| Crystal | System | Functional | Remark | Energy required for removal at the least strongly held site found, any ligands being taken from the surface [eV] |
|---|---|---|---|---|
| initially bare Al(110), after adsorbing 17.8 Br per nm² | removal of one surface atom as AlBr(g), 0.90 nm² cell | RPBE//r²SCAN+rVV10 | not checked against measurements; a rebuilt layer, which a real surface needn't reach; an upper bound | -1.76 |
| Si(110):H with one H on every top-layer Si atom, plus 9.6 adsorbed H per nm² | removal of one surface atom as SiH4(g), 1.25 nm² cell | r²SCAN+rVV10 | not checked against measurements; a rebuilt layer, which a real surface needn't reach; an upper bound | 0.64 |
| Cl-covered Cu(110) at a coverage of 16.7 Cl atoms/nm², starting from the clean surface | removal of one surface atom as Cu(g), 0.72 nm² cell | RPBE//r²SCAN+rVV10 | not checked against measurements; a rebuilt layer, which a real surface needn't reach; an upper bound | 3.01 |
| wurtzite ZnO(0001), hydroxylated (5.6 bridging OH nm⁻²), after HCl uptake of 5.5 nm⁻² | removal of one surface atom as H2O(g), 1.08 nm² cell | HSE06//r²SCAN+rVV10 | not checked against measurements; a rebuilt layer, which a real surface needn't reach; an upper bound; the polar slab has an unscreened field | 0.84 |
| initially clean monoclinic HfO$_2$($\bar{1}$11) with 6.9 HCl per nm² adsorbed | removal of one surface atom as H2O(g), 1.31 nm² cell | RPBE//r²SCAN+rVV10 | not checked against measurements; a rebuilt layer, which a real surface needn't reach; an upper bound | 0.70 |
| α-quartz SiO$_2$(0001) with an initial geminal silanol density of 9.7 OH nm⁻², following HCl adsorption at 2.8 nm⁻² | removal of one surface atom as H2O(g), 1.44 nm² cell | RPBE//r²SCAN+rVV10 | not checked against measurements; an upper bound | 0.63 |
| rearranged bare β-Ga$_2$O$_3$(010) after hydrogen adsorption to a coverage of 7.3 nm⁻² | removal of one surface atom as H2O(g), 1.37 nm² cell | rev-vdW-DF2//r²SCAN+rVV10 | not checked against measurements; a rebuilt layer, which a real surface needn't reach; an upper bound | 1.67 |
| AlN(10-10), with one OH on each top Al and one H on each top N, after adsorbing 4.3 HF per nm² | removal of one surface atom as AlF3(g), 0.93 nm² cell | RPBE//r²SCAN+rVV10 | not checked against measurements; a rebuilt layer, which a real surface needn't reach; an upper bound; the starting surface has a lower form | 2.65 |
| Si$_{0.5}$Ge$_{0.5}$(100)-(2×1), with one H on each dimer atom, after adsorbing 4.9 HCl per nm² | removal of one surface atom as SiCl4(g), 1.23 nm² cell | r²SCAN+rVV10 | not checked against measurements; a rebuilt layer, which a real surface needn't reach; an upper bound; one random arrangement of the alloy | 1.71 |
| hydroxylated anatase TiO2(001), with 4.7 terminal OH per nm², after adsorbing 6.2 HCl per nm² | removal of one surface atom as TiCl4(g), 1.28 nm² cell | rev-vdW-DF2//r²SCAN+rVV10 | not checked against measurements; an upper bound | 2.25 |
| rearranged form of amorphous InGaZnO4 with OH, after replacing 3.4 OH per nm² by Br | removal of one surface atom as GaBr3(g), 1.16 nm² cell | HSE06//r²SCAN+rVV10 | not checked against measurements; a rebuilt layer, which a real surface needn't reach; an upper bound; one patch of a glass that a learned potential made | 4.71 |
| 4H-SiC(0001), with one H on each top Si atom, after adsorbing 4.1 HF per nm² | removal of one surface atom as SiF3(g), 0.98 nm² cell | r²SCAN+rVV10 | not checked against measurements; a rebuilt layer, which a real surface needn't reach; an upper bound; on the hexagonally stacked one of this polytype's two terraces | 4.15 |
| initially bare InP(110), after adsorbing 2.0 HF per nm² | removal of one surface atom as InF3(g), 1.47 nm² cell | r²SCAN+rVV10 | not checked against measurements; a rebuilt layer, which a real surface needn't reach; an upper bound | 4.51 |
| clean TiN(100) surface after uptake of 22.4 H atoms/nm² | removal of one surface atom as TiH(g), 0.71 nm² cell | RPBE//r²SCAN+rVV10 | not checked against measurements; a rebuilt layer, which a real surface needn't reach; an upper bound | 6.52 |
| MgO(100), initially unterminated, after 2.8 O/nm² were exchanged for 2 Cl each | removal of one surface atom as MgCl2(g), 1.41 nm² cell | rev-vdW-DF2//r²SCAN+rVV10 | not checked against measurements; a rebuilt layer, which a real surface needn't reach; an upper bound | 2.18 |
| restructured a-Si$_3$N$_4$ with NH$_2$ and NH groups after adsorption of 0.9 HCl molecules per nm² | removal of one surface atom as NH3(g), 1.16 nm² cell | rev-vdW-DF2//r²SCAN+rVV10 | not checked against measurements; a rebuilt layer, which a real surface needn't reach; an upper bound; one patch of a glass that a learned potential made | 2.93 |